Computed values

r²SCAN gives CaMg₃SiN₄ (I4₁/a, no. 88) a d_NN(Si–N) of 1.75 angstrom, a d_NN(Mg–N) of 1.97 angstrom and a d_NN(Ca–N) of 2.53 angstrom.
r2SCAN+rVV10 gives CuNb₄Se₈ (C2/m, no. 12) a ρ × λ (worst axis) of 173 ×10⁻¹⁶ Ω m².
r²SCAN gives ZrPtAu (I4mm) an enthalpy of formation of -0.96 eV/atom.
r²SCAN predicts that LaFe₂Ga₈ (Pbam, no. 55) has a 11 component of the elastic stiffness tensor in Voigt notation of 176 GPa, a 12 component of the elastic stiffness tensor in Voigt notation of 51.7 GPa, a 13 component of the elastic stiffness tensor in Voigt notation of 38.9 GPa, a 22 component of the elastic stiffness tensor in Voigt notation of 162 GPa, a 23 component of the elastic stiffness tensor in Voigt notation of 54.5 GPa and a 33 component of the elastic stiffness tensor in Voigt notation of 167 GPa.
r2SCAN shifted to the HSE06 gap predicts that Na3PrTm2S6 (C2/m) (remark: 4f levels left out) has a direct optical absorption onset E_onset at 1 μm⁻¹ of 3.91 eV, a computed E_onset − E_g of 0.71 eV, a direct optical absorption onset E_onset at 10 μm⁻¹ of 4.03 eV, an α at 589 nm (direct transitions only) of 0.00 per μm and an ideal solar cell efficiency for a 0.5 μm thick absorber with direct absorption only of 0.2 %.
r²SCAN gives V₃W (Fm3̄m, no. 225) a V 3d PDOS at E_F (states/eV/V atom) of 1.20 and a W 5d PDOS at E_F (states/eV/W atom) of 0.50.
r2SCAN+rVV10 gives platinum hexafluoride (Pnma, no. 62) a Bader partial charge averaged over Pt sites of 2.52 e and a Bader partial charge averaged over F sites of -0.42 e.
r²SCAN predicts that ordered EuZnGe₀.₅Si₀.₅ (P6̄m2, no. 187) has a V/N of 22.4 Å^3/atom.
r2SCAN+rVV10 gives C₂₀H₄₂S₂ (P1̄, no. 2) a Bader partial charge averaged over C sites of 0.02 e, a Bader partial charge averaged over H sites of -0.01 e and a Bader partial charge averaged over S sites of -0.03 e.
r2SCAN shifted to the HSE06 gap gives K2TiO3 (Cmcm) a long-wavelength refractive index of 1.78, an electronic dielectric constant of 3.18, a refractive index n (λ = 589 nm) of 1.81, a double refraction at long wavelengths of 0.067, a Δn(589 nm) of 0.071 and an Abbe number (ν_d) of 36.
r²SCAN gives Hf(Se2O5)(SeO4) (Cc) a Bader partial charge averaged over Hf sites of 2.82 e, a Bader partial charge averaged over Se sites of 2.47 e and a Bader partial charge averaged over O sites of -1.14 e.
HSE06 gives La3IrTe2 (Fddd) a computed E_g of 0.00 eV.
r²SCAN predicts that Y₅ZrN₆ (C2/m, no. 12) has a 11 component of the elastic stiffness tensor in Voigt notation of 368 GPa, a 12 component of the elastic stiffness tensor in Voigt notation of 92.4 GPa, a 13 component of the elastic stiffness tensor in Voigt notation of 93.4 GPa, a 22 component of the elastic stiffness tensor in Voigt notation of 367 GPa, a 23 component of the elastic stiffness tensor in Voigt notation of 93.1 GPa and a 33 component of the elastic stiffness tensor in Voigt notation of 368 GPa.
r²SCAN predicts that Sr₂Ir₃AuSb₄ (P4̄m2, no. 115) has a bare plasma frequency ω_pl of 4.12 eV, an rms band velocity at the Fermi level of 5.84 ×10⁵ m/s, a ρ_0λ product of 17.5 ×10⁻¹⁶ Ω m², a minimum plasma frequency of 2.34 eV, a maximum Drude plasma frequency of 4.77 eV and a ρλ product along the best axis of 13.2 ×10⁻¹⁶ Ω m².
r²SCAN predicts that Yb₂In (Pnma, no. 62) has an optical dielectric constant (real part, 633 nm) of -4.6 and an imaginary part of the dielectric function at 633 nm of 19.
r²SCAN gives Zr3TiFe8 (R3m) a net magnetic moment μ of 1.17 μB/atom.